r²SCAN gives Hf₂ZrNb₆Mo₃ (No. 65) an electronic density of states near the Fermi level (within about 0.4 eV) of 1.118 states/eV per atom, a modulus of rigidity (Hill average) of 41.00 GPa, a Young's modulus (Voigt–Reuss–Hill average) of 113.3 GPa, a maximum zone-centre phonon frequency ω_max of the modelled cell of 225.4 1/cm, a ΔE_mix vs. P4/mmm HfNb₂Mo and P4/mmm ZrNb₂Mo of 0.753 meV atom⁻¹ and a Poisson's ratio νH in the Hill approximation of 0.382. r²SCAN gives Cs2Sn2Cl5I (Amm2) (-1% biaxial strain in the (001) plane) (remark: without LO-TO splitting) a highest Γ-point phonon frequency of 254 1/cm. HSE06 predicts that Zr₃IrZnNiAl₃ (No. 174) has an average volume per atom of 16.8 Å³/atom. HSE06 gives ScPd₄ZnGa₂ (No. 123) an average volume per atom of 15.2 Å³/atom. LDA gives RbAg₂AuS₂ (No. 12) (-1.6% biaxial strain in the (010) plane) a calculated minimum vertical band gap of 1.860 eV. MACE-MPA-0+D3(BJ) (machine-learned potential) predicts that MgCdZn₃S₅ (No. 160) has an enthalpy of formation of -0.94 eV/atom. PBEsol predicts that CsHgInF₆ (No. 149) (remark: without LO-TO splitting) has a highest Γ-point phonon frequency of 454 1/cm. HSE06 predicts that MgTiN₂ (No. 59) has a calculated electronic band gap of 1.81 eV. r²SCAN predicts that BaAg₂HfSe₃S (No. 1) has an enthalpy of formation of -1.23 eV/atom. RPA@PBEsol predicts that L10 CoPd (remark: not the ground state; doubtful: it includes the strain energy of another functional's geometry) has an enthalpy of formation of 0.10 eV/atom. HSE06 gives TiSi (Cmcm) a calculated electronic band gap of 0.00 eV. When TiSi (Pnma) is measured, the band gap is 0 eV (metallic, no gap). r²SCAN predicts that BaPbHf2O6 (Cm) has an average volume per atom of 15.8 Å³/atom.